[DFT (PBEsol)] FeCo4Zn2Sn [P4/mmm]: V/N = 12.0 Å^3/atom
[MEAM (force field)] MoPt [Pmma], +0.5% uniaxial strain along [100]: E_strained − E_unstrained = 0.403 meV atom⁻¹, longitudinal stress in uniaxial tension (+) or compression (−) = 1.742 GPa
[DFT (PBEsol)] Ti5Rh4Co [P4/mmm] (remark: doubtful): largest single-site spin moment (m_max) = 0.180 μB
[DFT (PBEsol)] Nb3Ge2 [P4/mbm]: V/N = 16.4 Å^3/atom
[rev-vdW-DF2] VTe2 [P6_3mc]: magnetic moment per atom = 0.26 Bohr magnetons per atom
[PET-OMAD-S (machine-learned potential)] TaNbC2 [P-6m2], at 5 GPa: V/N = 10.7 Å^3/atom
[r2SCAN meta-GGA] V4Fe4Co [I4/mmm] (remark: doubtful): crystal density = 7.449 g/cm3, mean nearest-neighbour distance = 2.422 Å, lattice parameter along the a axis = 7.531 Å, lattice constant c = 3.821 Å, mean bond length between the Fe site and its 12 nearest neighbours = 2.558 Å
[PET-OMat-S (machine-learned potential)] EuAgAl3 [I4mm]: minimum optical phonon frequency ω_min at the Γ point (imaginary modes negative) = 83.50 cm^-1
[HSE06+D3] C4H5BrN2O [P-1], -3% biaxial strain in the (001) plane: longest center-to-vertex distance in the C coordination polyhedron = 1.471 Å
[SCAN+rVV10] Sc3C2 [R-3m]: DOS near E_F (about ±0.2 eV) = 0.278 states/eV per atom
[r2SCAN+SOC] Ce2Ru2Al2C [C2/m]: magnetic moment per atom = 0.22 Bohr magnetons per atom
[PET-OMat-S (machine-learned potential)] Y2IrPd3 [R-3m]: V/N = 18.7 Å^3/atom
[MACE-MPA-0+D3(BJ) (machine-learned potential)] InAl3N4 [Pm], +2% (001) biaxial strain: V/N = 11.9 Å^3/atom
[MS-B86bl] Co5Ru4Ni [P3m1]: DOS near E_F (about ±0.2 eV) = 0.867 states/eV per atom, spin polarisation of the electronic states near the Fermi level = -1.49 %, largest single-site spin moment (m_max) = 1.622 μB
[WC] SiC2N4 [Pn-3m], +3% (001) biaxial strain, out-of-plane dimension fixed: E_strained − E_unstrained = 24.00 meV atom⁻¹, mean biaxial stress (tension positive) = 5.581 GPa
[PET-OMat-S (machine-learned potential)] scheelite-type KTcO4, +1.6% (001) biaxial strain: E_strained − E_unstrained = 0.831 meV atom⁻¹, mean biaxial stress (tension positive) = 0.444 GPa
[WC] Nb3MoRu2 [P4/mmm]: reflectivity at 589 nm = 65.67 %, optical constant n at 589 nm = 4.097, k at 589 nm = 4.665, optical constant n at 193 nm = 0.866, k at 193 nm = 3.003
[DFT-LDA] Sn2Zn3Se2Te3 [Imm2]: DOS near E_F (about ±0.2 eV) = 0.227 states/eV per atom
[DD-PBE0] C10H6O6 [C2/c], pressurized to 1.5 GPa: calculated energy gap = 4.28 eV
[DFT (PBEsol)] FePt3Pd8 [P2/m]: mean bond length between the Pd site and its 12 nearest neighbours = 2.737 Å
[r2SCAN meta-GGA] Ni2CrTaO6 [R3]: largest single-site spin moment (m_max) = 2.517 μB
[HSE06 hybrid DFT] K4Au2PBi [Amm2], -1% uniaxial strain along [100]: lattice parameter along the a axis = 6.596 Å, cell length b = 10.34 Å, lattice constant c = 7.666 Å, crystal density = 5.020 g/cm3, mean nearest-neighbour distance = 2.954 Å, minimum first-shell coordination distance d_min of K = 3.423 Å
[r2SCAN meta-GGA] Ag4ScGaB2S8 [C2]: hole effective mass (harmonic mean over directions) = 1.327 m_0
[DFT (PBEsol)] Pu3Ga [P4mm]: crystal density = 17.12 g/cm3, mean nearest-neighbour distance = 2.625 Å, lattice parameter along the a axis = 4.553 Å, lattice constant c = 3.750 Å, mean bond length between the Ga site and its 12 nearest neighbours = 3.067 Å; vs experimental value: Pu3Ga (α (low temperature), partially ordered SrPb3 type, P4/mmm): density 14.42 g/cm³ (X-ray)